Within transition-state theory on HSE06-D3(BJ)//r²SCAN+rVV10, tetrakis(dimethylamido)hafnium adsorbed on a full inhibitor layer of benzotriazole (bound by benzotriazole + OH* → C6H4N3* + H2O; 4.2 per nm²), less one molecule per cell, on a-HfO$_2$ with an OH site density of 6.7 sites/nm² (lateral cell area 1.19 nm², under 10 Pa of gas) (remark: not checked against measurements; one patch of a glass that a learned potential made; with estimated vibrations) is found to have a log10 of the equilibrium site occupancy (fraction of sites) by the intact molecule at 250 °C, neglecting reactions of -7.8.